scandium-doped tetragonal HfO2 (space group P42/nmc) with Sc on 6.25% of its cation sites and compensating vacancies on 1.56% of its O sites, on a (111) polar-phase template at +1% epitaxial strain, in its own energetically favored orientation, one Hf30Sc2O63 quasirandom configuration by HSE06 on r2SCAN+rVV10 geometries (remark: not checked against measurements; the tetragonal cell is distorted, and is tetragonal only on average) -> highest occupied level relative to that of the polar Pca2_1 film, aligned at the anions -0.14 eV, E_CBM − E_CBM(polar Pca21 film), aligned at the anions 0.82 eV